As measured, CdS (wurtzite, zincblende) has a hole mass of 0.8 m_e (300 K). zinc-blende CdS in F-43m was studied in PBEsol+D3, where its directionally averaged hole effective mass (harmonic mean) equals 0.296 m_e.
Within SCAN, KS3Br in R3m is found to have a directionally averaged hole effective mass (harmonic mean) of 2.998 m_e.
Within PBE, ordered In0.5Al0.5N in R3m (on the lattice of GaAlN2) is found to have a directionally averaged hole effective mass (harmonic mean) of 0.497 m_e.
BaPb3Se4 in Pm-3m was studied in WC, where its directionally averaged hole effective mass (harmonic mean) equals 0.138 m_e.
Within PBEsol, δ-HAlO2 in Pmn2_1 (+3% biaxial strain in the (001) plane) (remark: doubtful) is found to have a directionally averaged hole effective mass (harmonic mean) of 1.096 m_e.
hexagonal La2O2S (+0.8% biaxial strain in the (0001) plane) was studied in LAK, where its directionally averaged hole effective mass (harmonic mean) equals 1.860 m_e, its elastic strain energy equals 1.254 meV per atom and its average in-plane normal stress (+ tensile, − compressive) equals 1.329 GPa.
Experimentally, CdSe (P63mc) at ambient pressure has a hole mass of 0.6 m_e. Within revPBE, cadmoselite (CdSe) (at 3 GPa) is found to have a directionally averaged hole effective mass (harmonic mean) of 0.214 m_e.
Within LDA (VWN), half-Heusler ScNiSb in F-43m (remark: doubtful: the gap is so narrow that the bands may be inverted) is found to have a directionally averaged hole effective mass (harmonic mean) of 0.355 m_e.
As measured, unstrained GaP (F-43m) has a hole mass of 0.67 m_e (300 K). cubic GaP (+0.75% biaxial strain in the (001) plane) was studied in PBE+rVV10L, where its directionally averaged hole effective mass (harmonic mean) equals 0.195 m_e, its elastic strain energy equals 0.855 meV per atom and its average in-plane normal stress (+ tensile, − compressive) equals 0.983 GPa.
Within PBE+D3(BJ), Li8SeO3 in Pm-3m is found to have a directionally averaged hole effective mass (harmonic mean) of 0.918 m_e.
Within r2SCAN, ordered LiI0.75Cl0.25 in Pm-3m (remark: doubtful) is found to have a directionally averaged hole effective mass (harmonic mean) of 0.956 m_e.
Within PBE, calcite CaCO3 in R-3c is found to have a directionally averaged hole effective mass (harmonic mean) of 2.503 m_e.
B2NP in P3m1 was studied in GFN1-xTB (tight binding), where its directionally averaged hole effective mass (harmonic mean) equals 0.366 m_e, its G_VRH equals 174.3 GPa, its modulus of elasticity (Hill average) equals 412.8 GPa, its elastic stiffness constant C11 equals 435.3 GPa and its elastic stiffness constant C12 equals 85.22 GPa.
YGaN2 in P-4m2 (+1.5% biaxial strain in the (110) plane) was studied in LAK, where its directionally averaged hole effective mass (harmonic mean) equals 1.489 m_e, its elastic strain energy equals 3.494 meV per atom and its average in-plane normal stress (+ tensile, − compressive) equals 1.878 GPa.
Within LDA, c-BN (+2.4% uniaxial strain along [110]) is found to have a directionally averaged hole effective mass (harmonic mean) of 0.556 m_e, an elastic strain energy of 9.167 meV per atom and an applied uniaxial stress (σ > 0 for tension) of 20.82 GPa.
Within MS2, CaCdC2O6 in R-3 is found to have a directionally averaged hole effective mass (harmonic mean) of 2.049 m_e.